Crystal & Method & Remark & Log10 of the forward rate constant in s⁻¹ (200 °C) & Log10 of the forward rate constant in s⁻¹ (300 °C) & Log10 of the forward rate constant in s⁻¹ (400 °C) & Log10 of the backward rate constant in s⁻¹ (300 °C, per site at unit coverages) \\
\hline
elementary step Mo(CH2CHCH2)* + * → Mo* + CH2CHCH2* on Mo(321) & harmonic transition-state theory on r²SCAN+rVV10//rev-vdW-DF2 & the same calculation in rev-vdW-DF2 missed its lab check on barriers; the barrier may be too low, as DFT didn't follow the whole path & 6.5 & 7.7 & 8.5 & 7.4 \\
CCHCHC(C)C* dissociation into CCHCHCC* and C* on Ru(10-15) & harmonic transition-state theory on RPBE//rev-vdW-DF2 & - & 2.4 & 4.3 & 5.7 & -4.6 \\